DFT results

Crystal	Case	Functional	Remark	Co 2p3/2 core-level binding energy relative to E_F (calibrated against one experimental peak) [eV]
clean (0001) surface of cobalt	surface Co atom (bonded to 9 Co, and to N of the adsorbate; 0.2 Å above the adsorbate-free surface's top heavy atom) beside the adsorbed product of the step aniline → NHPh* + H* (aniline dissociates at a bond to H), adsorbate coverage of 1.19 per nm²	PBEsol ΔSCF on r2SCAN+rVV10 geometries	its lab check passed, but had no case like this; its calibration, in a metal, may not carry over; the product may have lower forms; about the mean of a spin-split line	778.26
bare CoSi2(111), ending in a Si-Co-Si trilayer	surface Co atom (bonded to 7 Si, and to Si of the adsorbate; 0.6 Å below the adsorbate-free surface's top heavy atom) beside intact adsorbed SiH2, coverage 0.91 per nm²	PBEsol ΔSCF on r2SCAN+rVV10 geometries	its lab check passed, but had no case like this; its calibration, in a metal, may not carry over	778.49